| Formula | System | Theory | Remark | avg. bond length (stretching bonds) [Å] | Cartesian force constant of the bonded pair projected onto the bond axis [eV/Å²] | Participation of the named motion in the band [%] |
|---|---|---|---|---|---|---|
| amorphous SiO₂ with a surface OH density of 4.1 nm⁻² | band of the Hf-N stretch of N bonded to two C and Hf (mixed with the N-C stretch of CH3 bonded to N; the lower in wavenumber of 2 such; one mode per cell) at the reacting site before the step O-H* + (O)2Hf(NEtMe)2* → (O)3Hf(NEtMe)* + HNEtMe (earlier: Hf(NEtMe)4 binds at O-H and loses NEtMe as HNEtMe, then the grafted group loses NEtMe as HNEtMe to another O-H), 1.5 nm² per periodic cell | r2SCAN+rVV10 | one small patch, and a learned potential made the glass | 2.016 | 19.2 | 36 |